Computed values

We ran DFT-r2SCAN on diffusion of interstitial W in cubic niobium carbide (No. 225) and found that its net Bader charge of the W atom in the transition state is 0.92 e, its m_W at the TS is 0.0 μ_B, its relaxation volume ΔV_rel at the transition state is 26.0 Å³, its nearest tungsten-carbon distance at the transition state is 1.95 Å and its nearest tungsten-niobium distance at the transition state is 2.20 Å.
We ran DFT-r2SCAN on a Zn atom (bonded to 5 O; to 4 O without the defect; 3.02 Å from the defect) at an O vacancy (charge +2; the missing O was bonded to 1 Ga and 2 Zn; nearest metals Ga at 2.0 Å, Ga at 3.0 Å, Zn at 3.0 Å, Zn at 3.0 Å and Ga at 3.1 Å) in a-InGaZnO4 (cooling rate 270 K/ps) (remark: such values missed their lab check; a learned potential made the glass; includes a lasting rearrangement of the glass) and found that its C_Q(⁶⁷Zn) is 15.2 MHz and its asymmetry ηQ of the quadrupole coupling tensor is 0.39.